DFT results

Fe3TlSe3 in P6_3/m, ferromagnetic configuration by PBE -> DOS within ~0.4 eV of EF 0.586 states/eV per atom, spin polarization P close to the Fermi level 39.27 %, maximum spin magnetic moment on a single atom 2.033 μ_B